Computed values

1. rutile tin(IV) oxide, niobium atom occupying a tin lattice site neighboring a zinc atom occupying a tin lattice site, charge 0, spin 1/2, about Cs symmetry, nucleus: Sn with 6 O at 2.04 to 2.09 Å, 4.82 Å from the atom with the most spin, mean of 2 alike: HSE06 (remark: the isotropic part lacks core polarization) a_iso(¹¹⁹Sn) 13.0 MHz, anisotropic part (A∥ − a)/2 of the ¹¹⁹Sn hyperfine interaction -0.85 MHz
2. cubic yttrium sesquioxide, tin atom occupying an yttrium lattice site, charge -2, spin 1/2, on the Y site with 6 O at a mean 2.28 Å, about C3 symmetry, nucleus: Sn with 3 O at 2.39 to 2.40 Å, part of the defect and with the most spin: HSE06 (remark: this charge is never the stable one; the isotropic part lacks core polarization) a_iso(¹¹⁹Sn) 755 MHz, anisotropic part (A∥ − a)/2 of the ¹¹⁹Sn hyperfine interaction -431 MHz